First-principles data

r2SCAN meta-GGA run on Al3 Hf2 Li1 in R-3m, #166 finished: rigidity modulus = 85.9 GPa, Young modulus = 204 GPa